DFT results

compound & symmetry & theory & remark & ΔE$_{f}$ [eV atom⁻¹] \\
\hline
Sn$_{3}$Zn$_{2}$SeTe$_{4}$ & R3m & DFT-PBEsol & - & -0.26 \\
Pb$_{5}$CdSe$_{3}$Te$_{3}$ & P3m1 & DFT-HSE06 & - & -0.52 \\
ordered Mg$_{0.5}$Zn$_{0.5}$In$_{2}$Se$_{4}$ & R3m & PET-OMat-S (machine-learned potential) & - & -0.60 \\
Sc2Co2Al & Immm & DFT-PBEsol & - & -0.48 \\
VCr & Imma & SCAN & doubtful: it includes the strain energy of another functional's geometry & -0.09 \\
Ni2Co7 & Immm & PET-OMat-S (machine-learned potential) & - & 0.01 \\
Rh2Cu & P2/m & DFT-PBEsol & - & 0.10 \\
NaGaBi & C2/m & DFT-r2SCAN & - & -0.25 \\
TaMnAl$_{2}$ & P4/mmm & DFT-r2SCAN & doubtful: it relaxed to a cell whose proportions differ from the given one's by over 8% & -0.30 \\
HfPtSi & P-62m & SevenNet-l3i5 (machine-learned potential) & - & -1.08 \\
HfNb2Cr2N5 & Imm2 & MACE-MPA-0 (machine-learned potential) & - & -0.88 \\
AgCu$_{8}$ & P-31m & PET-OMat-S (machine-learned potential) & - & 0.05 \\
Ag$_{3}$Sn$_{5}$ & Pmmm & r2SCAN+SOC & - & 0.20 \\
ZrTiVSe$_{6}$ & Cm & HSE06+D3(BJ) & - & -1.18 \\
Pd$_{3}$Ga$_{7}$ & Im-3m & TM & - & -0.42 \\
ordered Ga$_{0.2}$Al$_{0.8}$As & I-4m2 & PET-OMAD-S (machine-learned potential) & - & -0.41 \\
Cr$_{2}$Ni$_{3}$ & I4/mmm & DFT-PBEsol & - & 0.01 \\
NiPdCu4Zn6 & I4/mmm & r2SCAN+rVV10 & - & -0.19 \\
TiNiCuAl & P-3m1 & TM & doubtful: it includes the strain energy of another functional's geometry & -0.39 \\
Ti2SnSe6 & P-31m & r2SCAN+D3(BJ) & - & -0.95 \\
ordered ZnSiP$_{1.5}$Sb$_{0.5}$ & C2 & DFT-r2SCAN & - & -0.26 \\
NbCo$_{8}$ & I4/mmm & DFT-PBEsol & - & 0.00 \\
Ag$_{3}$AuS$_{6}$ & P1 & PBEsol+D3(BJ) & doubtful: it includes the strain energy of another functional's geometry & 0.07 \\
Sr2PdAg & P4/mmm & MACE-MPA-0 (machine-learned potential) & - & -0.43 \\